Simulation summary

Calculations on SrCaMg2Ni [P4/mmm] with r2SCAN yield a spectral reflectance R(λ) at 450 nm of 49 %, a spectral reflectance R(λ) at 550 nm of 53 %, a spectral reflectance R(λ) at 633 nm of 52 % and a spectral reflectance R(λ) at 650 nm of 51 %.